DFT results

compound; symmetry; case; theory; result
chalcopyrite BeSnAs2; I-42d; Sn_As; r2SCAN with HSE06 band edges; "zero-phonon line energy E_ZPL for capture of an electron by the defect with charge 0 0.82 eV; Franck–Condon relaxation energy on electron trapping by the 0 charge state 0.18 eV; average phonon energy for electron capture in charge state 0 49 meV; S (Huang–Rhys, lower bound) for e⁻ capture at q = 0 3.6; classical energy barrier to non-radiative electron capture by the defect in charge state 0 0.58 eV; PL peak position for radiative electron capture by the 0 charge state 0.64 eV"
Lu2MoO6 (1 0 1); I-42m; LuO termination above O; DFT (r2SCAN); "E − E_VBM of occupied surface states 0.38 eV; mean of the two principal surface stresses (tension positive) 1.2 N/m"
Ti2Fe2RhIrAl2 (1 0 1); P-4m2; 2 Ti termination above RhIr, from the bulk band edges; hybrid DFT (HSE06); electron affinity 2.04 eV
TixMg1−xB2 (x = 0.5); P6/mmm; substitutionally disordered alloy; DFT (r2SCAN); formation energy per atom -0.59 eV/atom